DFT results

| Crystal | Space group | Case | Functional | Remark | Result |
|---|---|---|---|---|---|
| a-InGaZnO (In:Ga:Zn = 2:1:2) | - | O atom (bonded to 2 In, 1 Ga and 1 Zn; 2.30 Å from the defect) at an O vacancy (charge +2; the missing O was bonded to 2 In, 1 Ga and 1 Zn; nearest metals Zn at 1.9 Å, Ga at 2.0 Å, In at 2.4 Å, In at 2.6 Å and Ga at 3.3 Å) | r²SCAN | such values missed their lab check; a learned potential made the glass | ¹⁷O NMR quadrupolar coupling parameter C_Q -2.56 MHz; quadrupolar asymmetry 0.77 |
| gaseous BH(NMe2) | - | name: (dimethylamido)hydridoboron | ωB97M-V//ωB97X-D3(BJ) | not checked against measurements | VIE 7.43 eV; adiabatic ionization potential 6.24 eV |
| Mo(110) with half a monolayer of O adsorbed at three-fold hollows in a (2×1) pattern | - | intact adsorbed GaEt3, coverage 0.89 per nm² | r2SCAN on r2SCAN+rVV10 geometries | at best metastable, as a reacted form is lower | work function after adsorption 4.81 eV |
| interstitial hydrogen in amorphous indium gallium zinc oxide (In:Ga:Zn = 3:2:1) | - | - | HSE | a learned potential made the glass; not checked against measurements | standard deviation among sites of the lowest single-hop oxygen-to-oxygen proton hopping barrier, charge state +1 0.29 eV |
| a-InGaZnO (In:Ga:Zn = 2:1:1) | - | O atom (bonded to 4 In; 2.69 Å from the defect) at an O vacancy holding one H (charge -1; as H on metal; the missing O was bonded to 1 In, 1 Ga and 1 Zn; nearest metals Zn at 1.9 Å, In at 2.2 Å, Ga at 2.4 Å, Ga at 3.0 Å and Ga at 3.4 Å) | HSE06 on r2SCAN geometries | such values missed their lab check; a learned potential made the glass; metals trap two of the electrons, and in HSE06 such forms are almost never as stable as charge +1; includes a lasting rearrangement of the glass | ¹⁷O NMR quadrupolar coupling parameter C_Q 2.19 MHz |
| extra oxygen atom in an interstitial position near the boundary between Al₂O₃ (amorphous) and In₂O₃(001) (bixbyite) | - | 1.9 Å into the amorphous Al2O3 from interface 2, bonded to 2 Al + 1 In at charge +2, bonded to 4 Al at charge -2 | HSE | one site in one model; the defect moves or rebonds away from this site; its depth differs with its charge; a lower state of another sort isn't counted; this method missed its lab check | U_eff (q = +1) 0.58 eV |
| tetragonal Al₃Hf | I4/mmm, no. 139 | hafnium antisite on the aluminum site, site of multiplicity 2 and symmetry 4/mmm, D022 structure | r2SCAN + dilute-defect thermodynamics | not checked against measurements | effective defect formation energy E_f,eff from the local Arrhenius slope of concentration at 300 °C, stoichiometric compound 0.96 eV; effective formation energy at 300 °C with 0.2 at.% excess Al 3.28 eV; effective formation energy at 300 °C with 0.2 at.% excess Hf 0.00 eV |
| an isolated pair of neutral Na and Cu atoms | - | lowest electronic state found, spin-unrestricted | scalar-relativistic r2SCAN | - | ⟨S²⟩(R = 1 Å) 0.44; ⟨S²⟩(R = 1.1 Å) 0.22; ⟨S²⟩(R = 1.2 Å) 0.00; ⟨S²⟩(R = 1.3 Å) 0.00; ⟨S²⟩(R = 1.4 Å) 0.00; ⟨S²⟩(R = 1.5 Å) 0.00 |